Calculated properties

rhombohedral LaAlO3 [R-3c], Sb on Al's site, net spin 0 μB at charge +2 and 1 μB at charge +1 / DD-r²SCAN (remark: one charge is never the lowest (negative U)) / transition level above valence band (+2/+1) 5.61 eV / transition level below conduction band (+2/+1) 0.63 eV
cubic BN, boron antisite on the nitrogen site (B_N), total magnetic moment 0 μB for q = +2 and 1 μB for q = +1 / DD-r²SCAN (remark: the spin is unsure) / transition level above valence band (+2/+1) 0.64 eV / transition level below conduction band (+2/+1) 6.04 eV